With PBE0-D3(BJ), we obtain for gaseous WOF an energy of the broken-symmetry doublet relative to the quartet of 52.1 kJ/mol.
Calculations on gaseous ZrH with r2SCAN-D4//PBE0-D3(BJ) (remark: spin-orbit coupling is treated only roughly; a ground state's spin is unsure) yield an energy of the broken-symmetry doublet relative to the quartet of 23.7 kJ/mol.
With ωB97M-V//PBE0-D3(BJ), we obtain for gaseous MoHI2 an energy of the broken-symmetry doublet relative to the quartet of 63.6 kJ/mol.
Calculations on gaseous VCp2 with ωB97M(2)//PBE0-D3(BJ) yield an energy of the broken-symmetry doublet relative to the quartet of 70.8 kJ/mol.
Calculations on gaseous CoCl2(CO) with ωB97M(2)//PBE0-D3(BJ) (remark: a ground state's spin is unsure) yield an energy of the broken-symmetry doublet relative to the quartet of -4.5 kJ/mol.
Calculations on gaseous VCl2 with ωB97M-V//PBE0-D3(BJ) yield an energy of the broken-symmetry doublet relative to the quartet of 76.8 kJ/mol.